[r2SCAN+rVV10] (3-dimethylaminopropyl)dimethylindium adsorbed on bare bixbyite In2O3(111), intact molecule, surface coverage 0.56 nm^-2 (remark: partly dissociated, with a bond stretched by over 18%; electrons probably enter the slab's conduction band, so it's sensitive to the cell and method; a lower structure may have been missed): nonlocal dispersion term of the adsorption energy = -0.70 eV
[HSE06-D3(BJ)//r2SCAN+rVV10] Si₀.₇₅Ge₀.₂₅(001)-(2×1):H, with the reaction site excluded from the H coverage, reaction SiHCl3(g) → SiHCl2* + Cl* (dissociative adsorption) at the two atoms of one dimer (bare Si and bare Si), in-plane supercell area 2.41 nm² (remark: r2SCAN+rVV10 missed its lab check on barriers; one random arrangement of the alloy): activation barrier (from the adsorbed state) = 0.15 eV, transition-state energy (relative to the separated reactants) = -0.36 eV, reverse barrier = 2.30 eV, overall barrier (largest rise from any state to a later one) = 0.15 eV
[ωB97M-V/SMD//B3LYP-D4 with no outer waters] uncharged aqueous species [Zr(SO₃)(OH)₂(H₂O)₄], dodecahedral, singlet, ligand bound by 2 O; ligand, in any protonation state: sulfite: intrinsic atomic orbital charge on Zr = 1.67 e, intrinsic atomic orbital charge on the SO3 ligand = -1.34 e, mean intrinsic atomic orbital charge per water ligand = 0.17 e, mean intrinsic atomic orbital charge per hydroxide ligand = -0.50 e, intrinsic atomic orbital charge on the most positive H = 0.433 e
[HSE06 (partly with r2SCAN force constants) + T-matrix and Boltzmann transport] wurtzite AlN, Se_N defect, charge state -1, free-carrier scattering neglected, defect concentration 1 × 10²⁰ cm⁻³, T = 300 K, RTA (remark: the same calculation in r2SCAN missed its lab check on dopants that give free carriers; the defect's scattering is probably a little low): phonon frequency (below which 50% of the heat is carried) = 2.7 THz, phonon mean free path (below which 50% of the heat is carried) = 590 nm
[PBEsol] substitutional Si on Co sites at the CoSi(001)/TiN(111) interface (B20 CoSi, Ti-terminated TiN), 1.15 nm² per antisite atom, 6:15 surface unit cells, rotation angle 0°, misfit strains of 1.5% and -2.4% taken up by TiN (remark: not checked against measurements; an idealized interface, with no sites tried inside the TiN; the interface was relaxed in a higher electronic state): segregation energy from a substitutional site in bulk CoSi (negative if bound) (most stable site) = -2.09 eV
[r2SCAN] a-In–Ga–Zn–O with cation ratio In:Ga:Zn = 4:2:3, Ga atom (bonded to 4 O at 1.84 to 1.90 Å) (the lower in coupling of 2 such), defect-free quenched configuration #1 (remark: such values missed their lab check; a learned potential made the glass): quadrupole coupling C_Q of ⁷¹Ga = -14.0 MHz, field-gradient asymmetry η = 0.65
[r2SCAN+rVV10//rev-vdW-DF2] Al(CH2CHCH2)(N(CH3)2)2 adsorbed on Al/Rh-terminated RhAl(110) (remark: the same calculation in rev-vdW-DF2 missed its lab check on binding energies): harmonic free energy of adsorption at 10 Pa (200 °C) = -1.75 eV, harmonic free energy of adsorption at 10 Pa (300 °C) = -1.39 eV, harmonic free energy of adsorption at 10 Pa (400 °C) = -1.04 eV
[r2SCAN] monoclinic HfO2 in P21/c, P on Hf's site, net spin 0 μB at charge +1 and 1 μB at charge 0, in a metastable form at charge +1 (remark: one charge is never the lowest (negative U); from an extrapolated curve; such values missed their lab check): relaxation energy (charge 0, from the geometry of charge +1) = 3.29 eV
[transition-state theory on ωB97M(2)//PBE0-D3(BJ)] gas-phase reaction GaH2(iBu) → GaH + isobutane (remark: not checked against measurements): log10 of the high-pressure rate constant in s⁻¹ (200 °C) = -16.6, log10 of the high-pressure rate constant in s⁻¹ (300 °C) = -11.4, log10 of the high-pressure rate constant in s⁻¹ (400 °C) = -7.6
[r2SCAN] a-InGaZnO₄ at a low density of 5.53 g/cm³, O atom (bonded to 1 In, 1 Ga and 1 Zn; 3.05 Å from the defect) at interstitial H (charge -1; as H on metal; nearest metals Ga at 1.6 Å, Zn at 2.0 Å, Ga at 2.6 Å, Zn at 3.1 Å and In at 3.2 Å) (remark: not checked against measurements; a learned potential made the glass; usually not the lowest form at this charge; without the cell's charged background, about 0.2 eV higher per unit of positive charge; with the core hole its sign may differ): initial-state O 1s binding-energy shift (relative to its element's mean in the defect-free film) = -0.52 eV, initial-state O 1s binding-energy shift (relative to the same atom without the defect) = -0.08 eV
[LAK on r2SCAN geometries] amorphous Ga-Zn mixed oxide with a molar Ga-to-Zn ratio of 1:1, Zn atom (bonded to 4 O; 3.68 Å from the defect) at an O vacancy holding two H (charge 0; as two H on metals; the missing O was bonded to 2 Ga and 2 Zn; nearest metals Ga at 1.9 Å, Zn at 2.3 Å, Zn at 2.7 Å, Zn at 3.0 Å and Ga at 3.0 Å) (remark: such values missed their lab check; a learned potential made the glass; the sign means little, as η is near 1): quadrupole coupling C_Q of ⁶⁷Zn = 14.8 MHz
[PBEsol] polar orthorhombic (Pca21) HfO2 with Lu on 3.12% of the cation sites and Nb on 3.12% of the cation sites, stress-free, one quasi-random Hf30LuNbO64 cell: mean static permittivity (at fixed strain) = 22.8, static permittivity along the long axis a (at fixed strain) = 20.4, static permittivity along b (at fixed strain) = 25.2, static permittivity along the polar axis c (at fixed strain) = 22.7